When the gas-phase reaction BH2(NEtMe) → BH3 + MeN=CHMe is calculated with ωB97M-V//PBE0-D3(BJ) (remark: not checked against measurements), the ΔH(298 K) of reaction is 238.7 kJ mol⁻¹, the ΔrG (298 K, 1 bar) is 194 kJ mol⁻¹, the ΔrG (500 K, 1 bar) is 162 kJ mol⁻¹ and the ΔrG (700 K, 1 bar) is 130 kJ mol⁻¹.
When the gas-phase reaction MoCl5 + B(OH)(OSiH3)2 → Mo(OB(OSiH3)2)Cl4 + HCl (second reactant: a molecular model of boron's hydroxyl; surface modeled: silica) is calculated with r2SCAN-D4//ωB97X-D3(BJ) (remark: not checked against measurements), the molar reaction enthalpy ΔrH at T = 298 K is -7.0 kJ mol⁻¹.
We ran r2SCAN-D4//PBE0-D3(BJ) on the gas-phase reaction NbF4 → NbF3 + F (remark: not checked against measurements; a ground state's spin is unsure) and found that its enthalpy change for the reaction at 298 K is 566.4 kJ mol⁻¹.
We ran ωB97M-V//PBE0-D3(BJ) on the gas-phase reaction WHCl3 → WCl2 + HCl (remark: not checked against measurements; a ground state's spin is unsure) and found that its ΔH(298 K) of reaction is 272.9 kJ mol⁻¹, its ΔrG (298 K, 1 bar) is 230 kJ mol⁻¹, its ΔrG (500 K, 1 bar) is 200 kJ mol⁻¹ and its ΔrG (700 K, 1 bar) is 171 kJ mol⁻¹.
When the gas-phase protolysis TiCl4 + CH3CH(CH3)OH → Ti(CH3CH(CH3)O)Cl3 + HCl is calculated with CCSD(T)//ωB97X-D3(BJ) (remark: the same calculation in ωB97M-V missed its lab check on transition metals' reaction enthalpies), the molar reaction enthalpy ΔrH at T = 298 K is -28.7 kJ mol⁻¹.
When gas-phase ligand exchange between NbF₅ and BH₃ to form NbHF₄ and BH₂F is calculated with CCSD(T)//ωB97X-D3(BJ) (remark: not checked against measurements), the molar reaction enthalpy ΔrH at T = 298 K is 12.1 kJ mol⁻¹.
We ran rev-vdW-DF2//PBE0-D3(BJ) on the gas-phase reaction Ru(Me-amd)2(CO)2 → RuH(Me-amd)(CO)2 + CH3NC(CH3)NCH2 (Me-amd: N,N'-dimethylacetamidinate) (remark: not checked against measurements) and found that its enthalpy change for the reaction at 298 K is 196.3 kJ mol⁻¹.
When the gas-phase reaction Si(nBu)(OMe)3 → SiH(OMe)3 + C4H8 (C4H8: 1-butene) is calculated with PBE0-D3(BJ) (remark: not checked against measurements), the ΔH(298 K) of reaction is 139.2 kJ mol⁻¹ and the reaction entropy at a temperature of 298 K and a pressure of 1 bar is 180 J/(mol K).